Simulation summary

| formula | symmetry | system | method | remark | result |
|---|---|---|---|---|---|
| hexagonal La2O3 | P-3m1 | interstitial Si | r²SCAN with HSE06 band edges | further charges may be stable | emission width at 300 K (hole capture at charge +2) 0.71 eV |
| sapphire (aluminium oxide) | - | fluorine-magnesium pair (F_O–Mg_Al) | HSE06 hybrid DFT | - | metastable transition level above valence band (-1/-2) 7.41 eV; metastable transition level below conduction band (-1/-2) 0.70 eV |
| Ti3Sn7O20 | Cmmm | interstitial H | DD-RSH-CAM | further charges may be stable | transition level above valence band (+1/0) 3.75 eV; transition level below conduction band (+1/0) 1.35 eV |
| Gd4MgRh | F-43m | (111) surface, ending in 3 Gd over Mg | r2SCAN meta-GGA | - | work function 2.95 eV |